First-principles data

DFT-PBEsol predicts that CsKCd2SbAs [P1] has a theoretical band gap of 0.0 eV.
MS1 predicts that the neutral point defect Laᵢ in La₁₂Y₃Sc [No. 123] (32-atom host supercell, chemical potentials taken from the elemental phases) (remark: doubtful: it includes the strain energy of another functional's geometry) has an E_form of 1.5 eV.
DFT-PBEsol predicts that the neutral point defect V(Y) (site 1 of 3) in Y₅CN₄ [No. 166] (periodic cell with 30 atoms) has an electronic density of states near the Fermi level (within about 0.4 eV) of 0.544 states/eV per atom.
DFT-r2SCAN gives Ca₉Ag₁₈Cd₂Ga₁₆ [No. 107] (small pair separation) (remark: doubtful) a pair association energy (negative favors association) of -0.061 eV.
MEAM (force field) gives MnNi₅ [No. 189] a VRH shear modulus G of 80.76 GPa, a Young's modulus E in the Hill approximation of 211.4 GPa, an elastic constant C11 of 305.6 GPa, an elastic constant C12 of 145.9 GPa, an elastic constant C13 of 106.0 GPa and an elastic constant C33 of 332.1 GPa.
DFT-r2SCAN gives the point defect Fe(Cr) in CrN [No. 87] (site fraction 1/12) a unit-cell edge length a of 7.501 Å, a c of 3.104 Å, a mean distance between the dopant and its 4 nearest neighbours of 1.864 Å and a change in average atomic volume of -0.464 %.
DFT-r2SCAN gives the (010) surface of IrF4 [Fdd2] (16.7 Å film) a largest local magnetic moment (spin contribution) of 1.424 μB.
HSE06+D3(BJ) predicts that the point defect Zr(Nb) in 2H-NbSe₂ (site fraction 1/8) (remark: doubtful: it includes the strain energy of another functional's geometry) has an energy of substitution of -1.1 eV.
rVV10 predicts that the point defect Al(Sn) in tetragonal SnTiO₃ (10% Al doping) (remark: doubtful) has a net μ_spin per cell of 0.108 μB and a largest local magnetic moment (spin contribution) of 0.010 μB.
MS-PBEl predicts that MnAuAg [No. 107] (remark: doubtful: it includes the strain energy of another functional's geometry) has a ΔEf of -0.2 eV per atom.
vdW-DF-C09 predicts that a neutral In vacancy in In2Ga3As5 [Cm] (30-atom cell, from the pure elements) (remark: doubtful: it includes the strain energy of another functional's geometry) has an E_form of 2.6 eV.
DFT-r2SCAN predicts that the (001) surface of Hf2WTiO8 [Immm] (10.1 Å film) has a vacuum work function of 3.8 eV.
DFT-PBEsol predicts that the point defect Ag(Ru) (site 5 of 5) in Ru₅Co [No. 164] (10% Ag doping) has a unit-cell edge length a of 2.678 Å, a c of 25.42 Å, a mean distance between the dopant and its 12 nearest neighbours of 2.773 Å and a change in average atomic volume of 2.121 %.
DFT-r2SCAN gives Zr₃Nb₂N₅ (100) [No. 12] (13.8 Å thick layer) a vacuum work function of 4.5 eV.
DFT-HSE06 predicts that the neutral point defect V(Te) (site 1 of 3) in Pb₂Sn₂SeTe₃ [No. 1] (periodic cell with 32 atoms) has a theoretical widest DOS gap near the Fermi level EF of 0.260 eV and a theoretical E_LUMO − E_HOMO of 0.260 eV.
DFT-r2SCAN gives the (110) surface of ZrPdAg [I4mm] (9.8 Å film) a vacuum work function of 4.2 eV.